Computed values

ordered Ba$_{0.5}$Sr$_{0.5}$Pb$_3$ (space group Fm$\bar{3}$m) / r²SCAN / theoretical electronic band gap 0.00 eV